DFT results

AlScY in Cmcm was studied in DFT-r2SCAN, where its calculated band-gap energy equals 0.00 eV.

Within Boltzmann equation in the hybrid HSE06, Ge5Te6 in P-31c (temperature: 300) (remark: k-mesh untested) is found to have a κl,avg (HSE06, T = 300 K) of 0.509 W m-1 K-1, a lattice thermal conductivity along the least conductive direction at room temperature (BTE, HSE06) of 0.46 W m-1 K-1 and a ratio of κL along the most conductive direction to that along the least conductive at room temperature (Boltzmann transport, HSE06) of 1.15.